Computed values

1. Hf4Cu4Ge2Si2BiSb3 (#42): r2SCAN+SOC (remark: doubtful: it includes the strain energy of another functional's geometry) energy of mixing from Hf2Cu2GeSiSb2 and Hf2Cu2GeSiBi2 in the P-4m2 structure 2.193 meV/atom